HSE06@PBE gives a (11-20) slab of ZnCdMgTe$_{3}$ [P3m1, #156] (4.5 Å thick layer) an ionization potential of 6.07 eV.
GGA-PBE predicts that a (100) slab of NiB [Cmcm, #63] (5.8 Å thick layer) has a work function of 5.08 eV.
PET-OMat-S (machine-learned potential) gives a (11-20) slab of PbSiC$_{2}$ [P3m1, #156] (3.4 Å thick layer) a surface energy of 0.79 J/m².
GGA-PBE predicts that CdO [Fm-3m] has a longitudinal speed of sound in a polycrystal of 4.859 km/s, a transverse speed of sound in a polycrystal of 2.376 km/s and an elastic Debye temperature of 333.3 K. Experiment gives it a Debye temperature of 450 K.
GGA-PBEsol gives a neutral In vacancy (site 1 of 5) in In5As3Sb2 [Cm] (30-atom cell) a mean outward shift of the defect site's first shell of neighbours of -0.656 Å and a largest shift of a host atom of 2.314 Å.
r²SCAN predicts that the (100) face of Cr2 N2 Nb1 W1 [P4/nmm] (film thickness 4.5 Å) (remark: doubtful) has a computed band gap of 0.00 eV.
GGA-PBE predicts that a (001) slab of stishovite (SiO$_{2}$) [P4$_{2}$/mnm, #136] (6.7 Å thick layer) has an electron affinity of 4.37 eV. As measured, SiO2 (amorphous) has an electron affinity of 0.9 eV (298 K).
GGA-PBE gives a sheet of HfS2 a lattice constant a of 3.644 Å, a lattice constant b of 6.308 Å, a mean distance to the nearest neighbour of 2.551 Å, a height between the outermost atoms of 2.889 Å and a mean distance from S to its 3 nearest neighbours of 2.552 Å.